First-principles data

compound	case	functional	remark	result
amorphous Ga$_2$O$_3$	O atom (neighbours Ga at 1.83 Å (which has 4 O), Ga at 1.87 Å (4 O), Ga at 1.90 Å (4 O); 2.7 Å from the defect) at interstitial H (charge 0; as a hydroxyl; nearest metals Ga at 2.1 Å, Ga at 2.5 Å, Ga at 2.6 Å, Ga at 3.0 Å and Ga at 3.0 Å)	LAK on r2SCAN geometries	a learned potential made the glass; it may ionize in a larger cell; this form is never the stable one in HSE06	l = 0 component of the spin population in the atom's PAW augmentation sphere 0.011 electrons; α minus β p-electron population in the atom's PAW sphere 0.049 electrons
AlN(10$\bar{1}$0) (clean surface)	surface N atom (bonded to 4 Al; 0.1 Å below the adsorbate-free surface's top heavy atom; one of 2 alike) beside reacted WF6 (split into F4W (on Al and N) and 2 × F (on Al)), coverage = 1.08/nm2	PBEsol ΔSCF on r2SCAN+rVV10 geometries	its lab check passed, but had no case like this; other products may be lower	N 1s XPS peak position on a binding-energy scale zeroed at the adsorbate-free surface's vacuum level and calibrated with one measured line 401.19 eV; N 1s BE shift from the substrate signal -0.16 eV